Computed values

- ZnPtF6 (R-3, #148), uniaxially strained by +1% along [11-20]: HSE06@PBE theoretical Eg 4.32 eV
- Sc2InN3 (P-3m1): PW91 electron effective mass m* 0.53 mₑ